Within r²SCAN, an O atom (bonded to 1 In and 3 Zn at 1.93 to 2.15 Å) in amorphous InGaZnO4 generated with a cooling rate of 3 K/ps (quenched structure 5, no defects) (remark: such values missed their lab check; a learned potential made the glass) is found to have an oxygen-17 quadrupolar coupling C_Q of -2.96 MHz and an EFG asymmetry parameter η of 0.35.

Within r²SCAN+rVV10, the reaction O-[C4H12NSi]* + RuCp2 → O-Ru(C5H5)* + [C4H12NSi]C5H5 (RuCp2 = bis(cyclopentadienyl)ruthenium) at a full inhibitor layer of bis(dimethylamino)dimethylsilane (bound by SiMe2(NMe2)2 + H* → SiC4H12N* + C2H7N; 0.7 per nm²) on methylated a-SiO2 representing SiOCH, with surface densities of 2.8 nm⁻² for Si-CH3 and 1.4 nm⁻² for OH (1.45 nm² of surface per supercell) (remark: one patch of a glass that a learned potential made; the slab may have a lower form) is found to have a transition-state Bader charge of the reacting O atom of -1.58 e, a transition-state Bader charge of the reacting Si atom of 2.98 e, a transition-state Bader charge of the reacting Ru atom of 0.81 e and a transition-state Bader charge of the reacting C atom of -0.54 e.